At the r2SCAN with HSE06 band edges level, Si(P) in monoclinic IrPSb [P21/c] (in the growth that favours it most) shows a defect formation energy at the valence band maximum (q = 0) of 0.93 eV and a defect formation energy at the valence band maximum (q = -1) of 0.95 eV.

According to r2SCAN with HSE06 band edges, Va(O) in tetragonal Bi2BrNdO4 [P4/mmm] (in the growth that favours it most) (remark: further charges may be stable) has a defect formation energy at the valence band maximum (q = +2) of -2.95 eV, a defect formation energy at the valence band maximum (q = +1) of -0.84 eV and a defect formation energy at the valence band maximum (q = 0) of 1.30 eV.

According to r2SCAN with HSE06 band edges, Va(S) in tetragonal AgCu2S4Sb [I-42m] (in the growth that favours it most) (remark: further charges may be stable) has a defect formation energy at the valence band maximum (q = 0) of 0.65 eV.

At the r2SCAN with HSE06 band edges level, Sr(Ba) in tetragonal Au2BaO8Sr4 [I4/mmm] (in the growth that favours it most) (remark: Its formation energy is below zero at every Fermi level, so either the crystal takes up this defect in bulk, or a competing phase that would limit it isn't listed) shows a defect formation energy at the valence band maximum (q = 0) of -0.11 eV.

According to r2SCAN+rVV10 with HSE06 band edges, Va(Au) in cubic Au3Bi4Y3 [I-43d] (in the growth that favours it most) has a defect formation energy at the valence band maximum (q = 0) of 0.93 eV and a defect formation energy at the valence band maximum (q = -1) of 0.94 eV.

According to r2SCAN+rVV10 with HSE06 band edges, Te(Cd) in tetragonal ordered Mg0.5Cd0.5Te [I-42d] (in the growth that favours it most) (remark: further charges may be stable) has a defect formation energy at the valence band maximum (q = +2) of 0.66 eV, a defect formation energy at the valence band maximum (q = +1) of 0.94 eV, a defect formation energy at the valence band maximum (q = 0) of 1.63 eV, a defect formation energy at the valence band maximum (q = -1) of 3.34 eV and a defect formation energy at the valence band maximum (q = -2) of 4.97 eV.

According to r2SCAN with HSE06 band edges, interstitial H in Ag2MgSnS4 [P-42m] (in the growth that favours it most) (remark: further charges may be stable) has a defect formation energy at the valence band maximum (q = +1) of 0.30 eV and a defect formation energy at the valence band maximum (q = -1) of 3.30 eV.

According to r2SCAN with HSE06 band edges, N(i) in cubic ordered Ga0.75Al0.25N [P-43m] (in the growth that favours it most) has a defect formation energy at the valence band maximum (q = +3) of 3.26 eV, a defect formation energy at the valence band maximum (q = +2) of 3.21 eV, a defect formation energy at the valence band maximum (q = +1) of 3.72 eV, a defect formation energy at the valence band maximum (q = 0) of 6.08 eV and a defect formation energy at the valence band maximum (q = -1) of 8.77 eV.

According to r2SCAN+rVV10 with HSE06 band edges, H(i) in monoclinic AgAs3Rb2Se6 [P21/c] (in the growth that favours it most) has a defect formation energy at the valence band maximum (q = +1) of 0.45 eV, a defect formation energy at the valence band maximum (q = 0) of 1.84 eV and a defect formation energy at the valence band maximum (q = -1) of 2.43 eV.

According to r2SCAN with HSE06 band edges, H(i) in cubic La3O6Y [Ia-3] (in the growth that favours it most) (remark: further charges may be stable) has a defect formation energy at the valence band maximum (q = +1) of -1.87 eV and a defect formation energy at the valence band maximum (q = -1) of 4.03 eV.

At the r2SCAN with HSE06 band edges level, Sb on Ge's site in pyrochlore Y2Ge2O7 [Fd-3m] (in the growth that favours it most) shows a defect formation energy at the valence band maximum (q = +1) of -3.18 eV and a defect formation energy at the valence band maximum (q = -1) of 6.36 eV.

According to r2SCAN with HSE06 band edges, Y vacancy in CaY2O4 [Cmcm] (in the growth that favours it most) (remark: further charges may be stable) has a defect formation energy at the valence band maximum (q = +3) of 2.30 eV, a defect formation energy at the valence band maximum (q = +2) of 2.66 eV, a defect formation energy at the valence band maximum (q = +1) of 3.58 eV, a defect formation energy at the valence band maximum (q = 0) of 4.70 eV, a defect formation energy at the valence band maximum (q = -1) of 6.14 eV and a defect formation energy at the valence band maximum (q = -2) of 6.70 eV.